DFT results

compound, space group, case, theory, remark, result
4H-SiC, -, "gold incorporated on the silicon sublattice, 4H polytype, hexagonal (h) Si site, neutral, 3 unpaired electrons, averaged over directions", r2SCAN + T-matrix and Boltzmann transport, this method missed its lab check; leaves out scattering by the defect's spin or reorientation, defect concentration for a 10% reduction in lattice thermal conductivity at room temperature 2e+18 per cm³; defect concentration for a 50% reduction in lattice thermal conductivity at room temperature 3.7e+19 per cm³
β-Ga₂O₃, C2/m, "interstitial fluorine, charge -1, no free-carrier scattering, averaged over directions", PBEsol (partly with r2SCAN force constants) + T-matrix and Boltzmann transport, the same calculation in r2SCAN missed its lab check on dopants that give free carriers; the defect's scattering is probably a little low, defect concentration for a 10% reduction in lattice thermal conductivity at room temperature 6.9e+19 per cm³
MgO, Fm-3m, "B on Mg's site, neutral, 1 unpaired electron, B relaxed off the site", HSE06 (partly with r2SCAN force constants) + T-matrix and Boltzmann transport, the same calculation in r2SCAN missed its lab check; leaves out scattering by the defect's spin or reorientation, defect concentration for a 10% reduction in lattice thermal conductivity at room temperature 2.7e+19 per cm³; defect concentration for a 50% reduction in lattice thermal conductivity at room temperature 4.5e+20 per cm³
3C-GaP, -, "arsenic incorporated on the phosphorus sublattice, neutral", PBEsol (partly with r2SCAN force constants) + T-matrix and Boltzmann transport, the same calculation in r2SCAN missed its lab check, defect concentration for a 10% reduction in lattice thermal conductivity at room temperature 1.1e+19 per cm³; defect concentration for a 50% reduction in lattice thermal conductivity at room temperature 2.2e+20 per cm³
c-BN, -, "interstitial copper, charge +1, no free-carrier scattering", HSE06 (partly with r2SCAN force constants) + T-matrix and Boltzmann transport, "the same calculation in r2SCAN missed its lab check on dopants that give free carriers; the defect's scattering is probably a little low; may not be converged in the phonon mesh; from a small supercell, whose images affect the defect strongly", defect concentration for a 10% reduction in lattice thermal conductivity at room temperature 2.4e+18 per cm³; defect concentration for a 50% reduction in lattice thermal conductivity at room temperature 3.2e+19 per cm³
ZnInGaO4, R3m, "W on Ga's site, ordered model, charge +3, no free-carrier scattering, averaged over directions", PBEsol (partly with r2SCAN force constants) + T-matrix and Boltzmann transport, "the same calculation in r2SCAN missed its lab check on dopants that give free carriers; the defect's scattering is probably a little low; the real, disordered material conducts heat much less well", defect concentration for a 10% reduction in lattice thermal conductivity at room temperature 2.2e+19 per cm³; defect concentration for a 50% reduction in lattice thermal conductivity at room temperature 3.9e+20 per cm³
zinc-blende BP, F-43m, "O on P's site, neutral, 1 unpaired electron", HSE06 (partly with r2SCAN force constants) + T-matrix and Boltzmann transport, "the same calculation in r2SCAN missed its lab check; leaves out scattering by the defect's spin or reorientation; from a small supercell, whose images affect the defect strongly", defect concentration for a 10% reduction in lattice thermal conductivity at room temperature 6.9e+18 per cm³; defect concentration for a 50% reduction in lattice thermal conductivity at room temperature 9.3e+19 per cm³
α-Al₂O₃, -, "calcium incorporated on the aluminum sublattice, charge -1, no free-carrier scattering, averaged over directions", r2SCAN + T-matrix and Boltzmann transport, this method missed its lab check on dopants that give free carriers; the defect's scattering is probably a little low, defect concentration for a 10% reduction in lattice thermal conductivity at room temperature 3.7e+19 per cm³; defect concentration for a 50% reduction in lattice thermal conductivity at room temperature 7.2e+20 per cm³